First-principles data

Task: estimate the DFT (r2SCAN) result for a (110)-oriented HgS3Zn2 surface (No. 4) (11.4 Å thick).
Answer: E_vac − E_CBM 4.21 eV

Task: estimate the DFT (PBEsol) result for the (100) surface of Pb4SnS5 (I4/m) (9.3 Å film) (remark: doubtful: the cells may differ in a second way, such as a distortion that only some of them made, so their differences needn't come from the stated change).
Answer: E_vac − E_CBM 3.61 eV

Task: estimate the hybrid DFT (HSE06) result for a (100)-oriented orthorhombic AgInS2 surface (7.0 Å thick).
Answer: E_vac − E_CBM 4.30 eV

Q: What does HISS give for a (100)-oriented K2NaNbSe4 surface (No. 121) (12.0 Å thick)?
A: The E_vac − E_CBM is 3.66 eV.

Q: What does r2SCAN+D4 give for a (010)-oriented Al2As3In surface (No. 9) (18.5 Å thick)?
A: The E_vac − E_CBM is 4.02 eV.

Task: estimate the HSE06@PBE result for a (110)-oriented Ba2MgO6S surface (No. 225) (5.5 Å thick).
Answer: E_vac − E_CBM 2.77 eV

Task: estimate the HISS result for a (110)-oriented half-Heusler GaLiSi surface (16.4 Å thick).
Answer: E_vac − E_CBM 4.12 eV

Task: estimate the DFT (r2SCAN) result for a film with its surfaces parallel to the (010) planes of Cl3Li2Tl (film thickness ~8 Å, plane indexed on the ordered lattice, Rb replacing the outermost Tl atoms).
Answer: E_vac − E_CBM 1.49 eV

Q: What does BEEF-vdW give for the (010) surface of CuSnBiTe3 (P21/m) (8.5 Å film)?
A: The E_vac − E_CBM is 4.11 eV.

Q: What does DFT (PBEsol) give for a (11-20)-oriented Bi2Li4Sr surface (No. 166) (9.5 Å thick)?
A: The E_vac − E_CBM is 3.04 eV.

Task: estimate the HSE12 result for the (001) surface of YAlO3 (Pnma) (5.2 Å film).
Answer: E_vac − E_CBM 1.59 eV

Q: What does BEEF-vdW give for a (100)-oriented K2NaNbO4 surface (No. 82) (11.4 Å thick)?
A: The E_vac − E_CBM is 2.22 eV.

Task: estimate the optPBE-vdW result for a (100)-oriented La2MgO6Si surface (No. 87) (5.4 Å thick).
Answer: E_vac − E_CBM 2.44 eV

Q: What does HISS give for a (001)-oriented GeMnO3 surface (No. 15) (7.7 Å thick) (remark: not the ground state)?
A: The E_vac − E_CBM is 3.92 eV.

Q: What does hybrid DFT (HSE06) give for a (110)-oriented PdSrTe surface (No. 109) (14.1 Å thick)?
A: The E_vac − E_CBM is 3.01 eV.

Q: What does rVV10 give for a sheet of PdN2O6 (P21/c) (1 layer)?
A: The E_vac − E_CBM is 5.65 eV.